Calculated properties

formula, symmetry, method, result
HfNbMo2, Fm-3m, SevenNet-0 (machine-learned potential), volume 17.7 Å³/atom
Cu3In, Pm-3m, DFT (LDA), E_form 0.03 eV/atom